Computed values

| Crystal | Symmetry | Method | net magnetic moment μ [μB/atom] |
|---|---|---|---|
| RhIr3S6 | #146 | r2SCAN | 0.00 |
| LiHf2Al3 | R-3m | r2SCAN | 0.00 |